First-principles data

initially bare Al(100), then modified (added Cl: 0.8 per nm²), recoil ejection of Cl from the surface, kick along the outward normal to the Cl atom, which has 2 Cl-Al bonds to the surface and is outermost, 1.27 nm² cell at 0 K, one trajectory after a recoil of 3.972 eV
functional: r2SCAN molecular dynamics
remark: the fragment may still share charge with the slab where its flight was stopped
height of the Cl atom above its initial position at 12.98 fs: 0.59 Å
height of the Cl atom above its initial position at 23.96 fs: 1.03 Å
height of the Cl atom above its initial position at 39.03 fs: 1.56 Å
height of the Cl atom above its initial position at 53.56 fs: 2.01 Å
height of the Cl atom above its initial position at 73.72 fs: 2.54 Å
height of the Cl atom above its initial position at 96.52 fs: 3.07 Å